Crystal  Space group  Functional  Volume per atom [Å³/atom]
Cu3 O4 Sr1  Pmmm  r2SCAN+U  11.9